First-principles data

[HSE] Y on Hf's site near the interface of monoclinic HfO2(001) on amorphous SiO2, 0.9 Å into the monoclinic HfO2 from interface 2, at a site bonded to 7 O (remark: one site in one model; shallow levels aren't counted): equilibrium defect charge state for E_F at the monoclinic HfO₂ VBM = 1 e, most stable charge state with the Fermi level at the conduction-band minimum of monoclinic HfO₂ = -1 e